First-principles data

hexagonal AuSc4C3 (P63/mmc, No. 194) | DFT (r2SCAN) | C_abs/V of a small sphere in water (400–700 nm) 21 μm²/μm³ | C_abs/V of a small sphere in water (700–1350 nm) 3.6 μm²/μm³
cubic Ir3K2O9 (I23, No. 197) | DFT (r2SCAN) | heat of formation -1.10 eV atom⁻¹